Calculated properties

Σ43 (335)[1-10] symmetric tilt grain boundary in fcc Ag / r²SCAN (remark: a lower structure may exist; may depend on the cell's size) / shortest Ag-Ag contact: 2.73 Å